Simulation summary

Compound; Symmetry; Case; observed; Method; Remark; Result
ErFe3N4; P4/mmm; -; -; DFT-r2SCAN; -; volume per atom 12 Å³ per atom
NiCo3S4; I-42m; -; -; r2SCAN+rVV10; -; formation energy from the elements -0.5 eV per atom
AuF2; Immm; -; -; DFT-r2SCAN; -; total magnetic moment per atom 0.0 μB/atom
MgTi2Se4; Fd-3m; double counting: fixed, bands: pbesol, kelvin: 600; -; PBEsol+DMFT at 600 K with a fixed double counting, paramagnetic; -; "paramagnetic DMFT band gap 0.0 eV; mass renormalisation factor within DMFT 2.42; DMFT electronic specific heat coefficient per formula unit 71.1 mJ/(mol K²); max. long-lived local moment mz (DMFT, PM phase) 0.83 Bohr magnetons; maximum instantaneous local moment along a single axis (DMFT) 1.57 Bohr magnetons"
Rb7Cu6O13; Cmcm; -; -; r2SCAN+U; -; incompressibility 27 GPa
MgFeIr2; Fm-3m; -; -; DFT-r2SCAN; -; "shear modulus 109 GPa; E 278 GPa"
AuSbTe3; C2/m; no spin; -; r2SCAN+rVV10; -; formation energy from the elements 0.0 eV per atom
BaSrAg2Bi2(110); Pnnm; -; -; r2SCAN+rVV10; -; γ_surf 0.7 J/m^2
Mg6Ni3Fe2O12; C2; -; -; r2SCAN+U; -; total magnetic moment per atom 0.3 μB/atom
Si2B11P(40-1); Cm; -; -; DFT-r2SCAN; may be polar; γ_surf 3.0 J/m^2
ScCr2As2; Pnma; -; -; r2SCAN+rVV10; -; "maximum on-site magnetic moment 3.46 Bohr magnetons; magnetization 0.00 T; absolute value of the spin polarization at EF 0.00 %; lowest energy among non-FM spin configurations, referenced to FM -225 meV per magnetic atom"
Cu4ZrTi2O8; P2/m; -; -; DFT-r2SCAN; -; formation energy from the elements -2.2 eV per atom
Sr2As; R-3m; -; -; r2SCAN+rVV10; -; "shear modulus 10 GPa; E 26 GPa"
Sc3Zr4S7; P-6; -; -; r2SCAN+rVV10; -; "mean Li half-cell voltage on discharge to 0.05 V 0.26 V; specific capacity for lithium down to 0.05 V 518 mAh/g; relative volume change upon reaction with lithium down to 0.05 V 94 %"
Mn4Ni3Ga; P4/mmm; -; -; DFT-r2SCAN; -; "maximum on-site magnetic moment 3.74 Bohr magnetons; magnetization 2.00 T; absolute value of the spin polarization at EF 46 %; lowest energy among non-FM spin configurations, referenced to FM 66 meV per magnetic atom"
pyrolusite (MnO2); -; transition: Néel; Curie-Weiss temperature = -783 K (β (rutile), single crystal, Curie-Weiss fit above the Néel temperature, magnetic susceptibility); r2SCAN+U fit to orders; -; Curie-Weiss temperature from energy mapping -178 K
NiCr2O4; Imma; -; NiCr2O4 (spinel, Fd-3m): saturation moment per atom = 0.0457 μB; r2SCAN+U; the magnetic order is undecided; total magnetic moment per atom 0.0 μB/atom
NO2(100); Pnma; -; -; r2SCAN+rVV10; perhaps lowered by a distortion; γ_surf 0.2 J/m^2
InGe3N3; Pm; -; -; DFT-r2SCAN; -; formation energy from the elements -0.1 eV per atom
KTiS2; R-3m; -; -; DFT-HSE06; -; "maximum on-site magnetic moment 0.82 Bohr magnetons; magnetization 0.00 T; lowest energy among non-FM spin configurations, referenced to FM -1 meV per magnetic atom"
Ag3ZrNbS5; P4mm; -; -; r2SCAN+rVV10; -; formation energy from the elements -0.7 eV per atom
MnV2F6; P42/mnm; -; -; r2SCAN+U; -; formation energy from the elements -3.0 eV per atom
Co7NiPt2; P4/mmm; double counting: fixed, bands: pbesol, kelvin: 600; -; PBEsol+DMFT at 600 K with a fixed double counting, paramagnetic; -; "paramagnetic DMFT band gap 0.0 eV; mass renormalisation factor within DMFT 3.72; DMFT electronic specific heat coefficient per formula unit 375.9 mJ/(mol K²); max. long-lived local moment mz (DMFT, PM phase) 1.37 Bohr magnetons; maximum instantaneous local moment along a single axis (DMFT) 1.79 Bohr magnetons"
Y3FeO6; Cmc21; -; -; r2SCAN+U; -; incompressibility 148 GPa